Calculated properties

Crystal, Space group, System, Functional, Electron affinity [eV]
(001)-oriented Cd2P2O7 surface, P-1, "2 O termination above CdO, from the bulk band edges", HSE06, 4.15
(102)-oriented ZnMgO2 surface, I-42d, "ZnMgO2 termination above ZnMgO2, from the bulk band edges", r2SCAN, 3.48
(01-1)-oriented MnNa2P2O7 surface, P-1, "NaO termination above O, from the bulk band edges", r2SCAN+U, 1.63
Pb5ZrTi4O15, Cmm2, "(150) surface, ending in ZrTi4O10 over Pb5O5, from the bulk band edges", r2SCAN, 3.25
(11-20)-oriented PtBaF6 surface, R-3m, "2 F termination above BaPtF2, from the bulk band edges", r2SCAN, 4.97
(10-11)-oriented Zn2MgN2 surface, P-3m1, "Zn termination above N, from the bulk band edges", r2SCAN, 3.15
(001)-oriented CuBaP2O7 surface, P-1, "BaO termination above PO2, from the bulk band edges", r2SCAN, 3.86
(11-20)-oriented GaZnAsS surface, R3m, "GaZnAsS termination above GaZnAsS, from the bulk band edges", r2SCAN, 3.83